Simulation summary

ordered Hf0.5Zr0.5O2 in Pc, No. 7, pair made of Zr-site Al and Zr-site Y, polar orthorhombic phase, Hf and Zr in alternate (001) planes, charge 0, atom: Y with 7 O at 2.19 to 2.37 Å, part of the defect | DFT (r2SCAN) | Bader charge of Y (ground state) 2.24 e